1. Mo5Ni6Al [Immm]: TM (remark: doubtful: it includes the strain energy of another functional's geometry) formation energy 0.0 eV per atom